First-principles data

Pb2MgZnSe4 (Pmmm) by DFT (LDA) (remark: doubtful: it includes the strain energy of another functional's geometry) => formation energy -0.51 eV atom⁻¹
CuSn2 (Fm-3m) by hybrid DFT (HSE06) => atomic volume 22.4 Å³ per atom
SrInCuS2Se (Cmcm) by WC (remark: doubtful: it includes the strain energy of another functional's geometry) => formation energy -1.02 eV atom⁻¹
Fe3GaCd2 (P4/mmm) by DFT (LDA) (remark: doubtful: it relaxed to a cell whose proportions differ from the given one's by over 8%) => average DOS within approximately ±0.2 eV of the Fermi level 0.932 states/eV per atom, spin polarization near the Fermi level -67.94 %, largest single-site spin moment (m_max) 2.469 Bohr magnetons, spin-orbit-induced magnetic anisotropy energy (positive for an easy axis) 0.000 meV atom⁻¹, magnetocrystalline anisotropy constant K (K > 0 for an easy axis) -0.006 MJ/m³, local orbital moment on the most magnetic species 0.076 Bohr magnetons
InTeO3H (P-1) by DFT (r2SCAN) => calculated density 5.523 g/cm³, mean nearest-neighbor separation 1.867 Å, unit cell dimension a 3.856 Å, cell parameter along the b axis 6.801 Å, c-axis length 6.917 Å, Te-site bond length averaged over the 3 nearest neighbours 1.883 Å
CrN (I4/mmm), under biaxial strain of +2% in the (110) plane, other dimensions fixed by MVS => average DOS within approximately ±0.4 eV of the Fermi level 0.197 states/eV per atom, largest single-site spin moment (m_max) 2.729 Bohr magnetons [experiment: unstrained CrN (phase not stated): ordered moment 2.4 μB (for Cr, 77 K)]
MgTiCdGa (Pmmm), (010) biaxial strain, ε = -1.5% by DFT (r2SCAN) => distance from titanium to the furthest atom in its first coordination sphere 2.979 Å, out-of-plane strain ε⊥ for the (010) orientation 1.154 %
V4Mo3Ir (P4/mmm) by DFT (r2SCAN) => atomic volume 14.2 Å³ per atom